HSE06 hybrid DFT run on Pd2CaSrO6 [Amm2, #38] finished: calculated band gap = 2.4 eV
HSE06 hybrid DFT run on La2NiSn [R3m] finished: volume = 27 Å³/atom